- V₂TiReS₈ in Amm2: r2SCAN+D3(BJ) (remark: doubtful: a missing or small moment may come from starting with too little spin, or none) energy relative to the Pmm2 ordering with 57% unlike pairs 11.37 meV atom⁻¹